Simulation summary

[r²SCAN] TlCoAsO₄ in C2/c: largest spin moment on one atom = 2.650 μB
[GGA-PBE] ZrRuC in P-62m: formation energy = -0.3 eV/atom